According to r²SCAN, Ca3RuCu2 (Pmmm) has a formation energy per atom of 0.00 eV/atom.
At the rev-vdW-DF2 level, Si2Te3 (R-3) shows a formation energy per atom of -0.02 eV/atom. Measurements on Si2Te3 (P-31c) find a formation enthalpy of -18.3 kcal/mol (mass spectrometry of vapour).
According to HSE, MnGa(AsO4)2 (I-4) has a formation energy per atom of -1.51 eV/atom.
At the GGA-PBEsol level, WMoO6 (Fm-3m) shows a formation energy per atom of -2.03 eV/atom.
According to r²SCAN, KBa2SrCrTiRu2O12 (P21/m) has a formation energy per atom of -2.42 eV/atom.
At the r²SCAN+rVV10 level, B2O3 (P1) shows a formation energy per atom of -2.52 eV/atom. In experiments on B2O3 (hexagonal, P3121), the formation enthalpy is -1272.8 kJ/mol (298 K).
According to r²SCAN, TaRu27Si26 (Pm-3m) has a formation energy per atom of -0.64 eV/atom.
At the r²SCAN level, Li6TiSi (P4/nmm) shows a formation energy per atom of -0.13 eV/atom.
According to r²SCAN, CaRuInGe2 (C2/m) has a formation energy per atom of -0.40 eV/atom.
According to r²SCAN, La2YRhO6 (C2/c) has a formation energy per atom of -3.06 eV/atom.
According to r²SCAN+rVV10, YRhGaSb3 (P4/nmm) has a formation energy per atom of -0.56 eV/atom.
At the r²SCAN level, InSbO4 (P21212) (spin-restricted) shows a formation energy per atom of -1.69 eV/atom.
At the r²SCAN level, Co7Fe2Si3O16 (R3m) shows a formation energy per atom of -1.81 eV/atom.
According to r²SCAN, Zr2Zn2Sn (P4/m) has a formation energy per atom of -0.35 eV/atom.
According to r²SCAN+U+rVV10, FeTaO4 (P-1) has a formation energy per atom of -2.51 eV/atom.
At the r²SCAN+rVV10 level, Cu2Ga2TaSe5 (P1) shows a formation energy per atom of -0.57 eV/atom.
According to r²SCAN+rVV10, TaPd2Se4 (Pnma) has a formation energy per atom of -0.63 eV/atom.
At the HSE06+D3 level, Cd7GeTe8 (P3m1) shows a formation energy per atom of -0.35 eV/atom.
According to r²SCAN, MoGa2Si (C2/c) has a formation energy per atom of -0.17 eV/atom.
According to r²SCAN, FeCuGa (P63/mmc) has a formation energy per atom of -0.04 eV/atom.
According to r²SCAN+U+rVV10, Cs3MoF8 (I-42m) has a formation energy per atom of -2.95 eV/atom.
At the r²SCAN level, Sc3AlCrN5 (R3m) shows a formation energy per atom of -1.74 eV/atom.
According to r²SCAN, CuMg17(CN2)18 (C2/m) has a formation energy per atom of -0.69 eV/atom.
At the r²SCAN+rVV10 level, NbVS3 (P-3) shows a formation energy per atom of -1.37 eV/atom.